Calculated properties

Crystal; Space group; Functional; Result
Ba₃Nb₂VO₉; P3̄m1, #164; r2SCAN+U; "mean phonon frequency (Ba) 109 cm-1; mean phonon frequency (Nb) 255 cm-1; mean phonon frequency (V) 267 cm-1; mean phonon frequency (O) 396 cm-1"
MgGa2Te4; R-3m; r2SCAN+rVV10; "mean phonon frequency (Mg) 217 cm-1; mean phonon frequency (Ga) 155 cm-1; mean phonon frequency (Te) 100 cm-1"
Cu₂InAlSe₃S; P1, #1; r2SCAN; "mean phonon frequency (Cu) 112 cm-1; mean phonon frequency (In) 124 cm-1; mean phonon frequency (Al) 308 cm-1; mean phonon frequency (Se) 158 cm-1; mean phonon frequency (S) 269 cm-1"
Ba₂Ag₂ThSe₅; C2/m, #12; r2SCAN+rVV10; "mean phonon frequency (Ag) 84 cm-1; mean phonon frequency (Ba) 80 cm-1; mean phonon frequency (Th) 95 cm-1; mean phonon frequency (Se) 132 cm-1"
BaAu₂F₈; I422, #97; r2SCAN; "mean phonon frequency (Ba) 97 cm-1; mean phonon frequency (Au) 140 cm-1; mean phonon frequency (F) 298 cm-1"
Ba₂YInTe₅; Cmc2₁, #36; r2SCAN+rVV10; "mean phonon frequency (Ba) 79 cm-1; mean phonon frequency (Y) 126 cm-1; mean phonon frequency (In) 113 cm-1; mean phonon frequency (Te) 93 cm-1"
Ca₄Ti₄O₁₁; P1, #1; r2SCAN+U; "mean phonon frequency (Ca) 200 cm-1; mean phonon frequency (Ti) 300 cm-1; mean phonon frequency (O) 397 cm-1"
Ca₅In₂Sb₆; Pbam, #55; r2SCAN+rVV10; "mean phonon frequency (Ca) 151 cm-1; mean phonon frequency (In) 112 cm-1; mean phonon frequency (Sb) 103 cm-1"
YMoN₃; Pmc2₁, #26; r2SCAN; "mean phonon frequency (Y) 169 cm-1; mean phonon frequency (Mo) 265 cm-1; mean phonon frequency (N) 500 cm-1"
K2Zn3O4; C2/c; r2SCAN; "mean phonon frequency (K) 136 cm-1; mean phonon frequency (Zn) 185 cm-1; mean phonon frequency (O) 385 cm-1"
HgP2; P63/mmc; r2SCAN+rVV10; "mean phonon frequency (Hg) 36 cm-1; mean phonon frequency (P) 285 cm-1"
elpasolite Cs₂KCrF₆; -; r2SCAN+U; "mean phonon frequency (Cs) 64 cm-1; mean phonon frequency (K) 157 cm-1; mean phonon frequency (Cr) 338 cm-1; mean phonon frequency (F) 260 cm-1"
AgAuAl₂O₄; P6̄m2, #187; r2SCAN; "mean phonon frequency (Ag) 138 cm-1; mean phonon frequency (Au) 116 cm-1; mean phonon frequency (Al) 413 cm-1; mean phonon frequency (O) 502 cm-1"
FeON; I4/mmm; r2SCAN; "mean phonon frequency (Fe) 211 cm-1; mean phonon frequency (O) 373 cm-1; mean phonon frequency (N) 584 cm-1"
Sr₂MnSi₂O₇; P4̄2₁m, #113; r2SCAN+U; "mean phonon frequency (Sr) 127 cm-1; mean phonon frequency (Mn) 210 cm-1; mean phonon frequency (Si) 588 cm-1; mean phonon frequency (O) 468 cm-1"
CaSnSe₃; R3̄, #148; r2SCAN+rVV10; "mean phonon frequency (Ca) 170 cm-1; mean phonon frequency (Sn) 125 cm-1; mean phonon frequency (Se) 133 cm-1"
sodium yttrium sulfate; P2₁/m, #11; r2SCAN; "mean phonon frequency (Na) 163 cm-1; mean phonon frequency (Y) 183 cm-1; mean phonon frequency (S) 693 cm-1; mean phonon frequency (O) 511 cm-1"
C14 Laves phase LuRe₂; -; r2SCAN; "mean phonon frequency (Lu) 120 cm-1; mean phonon frequency (Re) 135 cm-1"
vacancy-ordered double perovskite cesium hexachlorotitanate; -; r2SCAN+rVV10; "mean phonon frequency (Cs) 59 cm-1; mean phonon frequency (Ti) 243 cm-1; mean phonon frequency (Cl) 167 cm-1"
schafarzikite-type MgSb₂O₄; -; r2SCAN; "mean phonon frequency (Mg) 333 cm-1; mean phonon frequency (Sb) 166 cm-1; mean phonon frequency (O) 428 cm-1"
La₆FeGe₂S₁₄; P3, #143; r2SCAN; "mean phonon frequency (La) 107 cm-1; mean phonon frequency (Fe) 126 cm-1; mean phonon frequency (Ge) 213 cm-1; mean phonon frequency (S) 228 cm-1"
K₂Cu₃US₅; Cmcm, #63; r2SCAN; "mean phonon frequency (K) 111 cm-1; mean phonon frequency (Cu) 115 cm-1; mean phonon frequency (U) 109 cm-1; mean phonon frequency (S) 231 cm-1"
TiAsTe; Immm, #71; r2SCAN; "mean phonon frequency 175 cm-1; Debye temperature of the mean phonon frequency 335 K; widest phonon gap 13 cm-1; zero point energy 32.5 meV/atom; isochoric specific heat at 298 K 0.280 J/(g K)"
strontium iodide; Pnma, #62; r2SCAN+rVV10; "mean phonon frequency (Sr) 99 cm-1; mean phonon frequency (I) 71 cm-1"
CuPt-type InGaP₂; -; r2SCAN; "mean phonon frequency (In) 129 cm-1; mean phonon frequency (Ga) 166 cm-1; mean phonon frequency (P) 303 cm-1"
BaNb₂N₄; Cc, #9; r2SCAN; "mean phonon frequency (Ba) 86 cm-1; mean phonon frequency (Nb) 253 cm-1; mean phonon frequency (N) 486 cm-1"
PdGeF6; R-3; r2SCAN; "mean phonon frequency (Pd) 159 cm-1; mean phonon frequency (Ge) 311 cm-1; mean phonon frequency (F) 335 cm-1"
MgIn₂N₂; R3̄m, #166; r2SCAN; "mean phonon frequency (Mg) 247 cm-1; mean phonon frequency (In) 150 cm-1; mean phonon frequency (N) 445 cm-1"
KNiGa2(PO4)3·2H2O; C2/c; r2SCAN+U; "mean phonon frequency (K) 79 cm-1; mean phonon frequency (Ni) 210 cm-1; mean phonon frequency (Ga) 251 cm-1; mean phonon frequency (H) 1706 cm-1; mean phonon frequency (P) 649 cm-1; mean phonon frequency (O) 508 cm-1"
CaP4O11; P21/c; r2SCAN; "mean phonon frequency (Ca) 228 cm-1; mean phonon frequency (P) 636 cm-1; mean phonon frequency (O) 528 cm-1"
Y₂MnS₄; Fd3̄m, #227; r2SCAN; "mean phonon frequency (Y) 149 cm-1; mean phonon frequency (Mn) 149 cm-1; mean phonon frequency (S) 228 cm-1"
marcasite-type ruthenium ditelluride; Pnnm, #58; r2SCAN; "mean phonon frequency (Ru) 192 cm-1; mean phonon frequency (Te) 150 cm-1"